DFT results

At the r2SCAN+rVV10 with HSE06 band edges level, a Cd interstitial in CdMgTe2 (Pmn21) (growth conditions giving the lowest defect formation energy) (remark: further charges may be stable) shows a formation energy with Fermi level at valence band top (charge +2) of -0.57 eV, a formation energy with Fermi level at valence band top (charge +1) of 0.34 eV and a formation energy with Fermi level at valence band top (charge 0) of 1.68 eV. At the r2SCAN+rVV10 with HSE06 band edges level, the As vacancy in AlK3As2 (P-1) (Wyckoff position 2i (0.13, 0.91, 0.54)) (remark: further charges may be stable) shows a unpaired electrons (charge +3) of 0.00, a unpaired electrons (charge +2) of 1 and a unpaired electrons (charge +1) of 0.00. At the r2SCAN+rVV10 level, Cd and Mg on each other's sites in MgCdGe2As4 (I-4) (charge: 0) shows an energy to exchange two nearby atoms of 0.01 eV. According to DFT (r2SCAN), the (100) CoTbC2 surface (Amm2) (terminated by half a layer of Tb, with CoC2 beneath) has an outer atoms move out from slab middle (Tb) of -0.32 Å. According to r2SCAN with HSE06 band edges, the Zr vacancy in ZrRhNaO4 (Imma) has a zero phonon line (hole capture at charge -3) of 1.94 eV, a relaxation energy (hole capture at charge -3) of 0.49 eV, a mean phonon energy (hole capture at charge -3) of 54 meV, a lower bound on the Huang Rhys factor (hole capture at charge -3) of 9.1, a classical barrier to nonradiative capture (hole capture at charge -3) of 1.06 eV and an emission peak if radiative (hole capture at charge -3) of 1.45 eV. According to hybrid DFT (HSE06), Al at the Sn position in rutile tin dioxide has a zero phonon line (electron capture at charge 0) of 2.13 eV, a relaxation energy (electron capture at charge 0) of 1.33 eV, a mean phonon energy (electron capture at charge 0) of 54 meV, a lower bound on the Huang Rhys factor (electron capture at charge 0) of 24.5, a classical barrier to nonradiative capture (electron capture at charge 0) of 0.12 eV and an emission peak if radiative (electron capture at charge 0) of 0.79 eV. According to r2SCAN with HSE06 band edges, Se at the O position in m-hafnium oxide (reduced coordinates (0.43, 0.17, 0.66), position 4e) (remark: further charges may be stable) has a zero phonon line (electron capture at charge +2) of 3.31 eV, a relaxation energy (electron capture at charge +2) of 2.24 eV, an emission peak if radiative (electron capture at charge +2) of 1.06 eV and an emission width at 300 K (electron capture at charge +2) of 0.90 eV. At the DFT (r2SCAN) level, the (010) Tutton salt Tl2Zn(SO4)2·6H2O surface (O-terminated, with H beneath) shows a surface energy of 0.27 J/m2. According to r2SCAN with HSE06 band edges, a Te-on-Ag antisite defect in Ag6W3O20Te4 (C2/c) (8f site, fractional coordinates 0.11, 0.15, 0.7) has a zero phonon line (electron capture at charge 0) of 1.97 eV, a relaxation energy (electron capture at charge 0) of 0.59 eV, a mean phonon energy (electron capture at charge 0) of 44 meV, a classical barrier to nonradiative capture (electron capture at charge 0) of 0.80 eV, an emission peak if radiative (electron capture at charge 0) of 1.38 eV and an emission width at 300 K (electron capture at charge 0) of 0.46 eV. According to DFT (r2SCAN), the (010) Ca3Si2P4 surface (P21/c) (Ca2P-terminated, with P beneath) has a tensile surface stress averaged over directions of 0.8 N/m. According to r2SCAN+rVV10 with HSE06 band edges, Li on Zn's site in CsTbZnSe3 (Cmcm) (remark: further charges may be stable) has a unpaired electrons (charge 0) of 1 and a unpaired electrons (charge -1) of 0.00. At the DFT (r2SCAN) level, the (112) surface of AgBiW2O8 (I-4) (ending in O over 2 O and, on the other side, ending in O over O) shows a mean surface energy of 0.42 J/m², an empty surface states below conduction bottom of 0.15 eV and a mean tensile surface stress averaged over directions of 0.4 N/m.